Computed values

H2O2-mediated Ge–O bond scission in the GeO2 model cluster Ge(OGeH3)(OH)2-OGeH3 in water without cleavage of the etchant's O–O bond, with 3 extra explicit water molecules and 1 M etchant, via an associative route by LC-ωPBE-D3(BJ)/SMD//B3LYP-D4 (remark: this method missed its lab check) → Gibbs energy of the product complex relative to the separated reactants (25 °C) 38.7 kJ/mol
reaction of HF with the aluminum silicate model compound Al(OH)2(H2O)-OSi(OH)3 to break the Al–O bond under aqueous conditions, 3 extra explicit H2O, [etchant] = 1 M, incoming ligand coordinates to the metal first by r2SCAN-D4/SMD//B3LYP-D4 (remark: this method missed its lab check; includes the metal's uptake of water; the metal may hold too few waters; forms with a further bridge, which can be much lower, were left out) → Gibbs energy of the product complex relative to the separated reactants (25 °C) -43.2 kJ/mol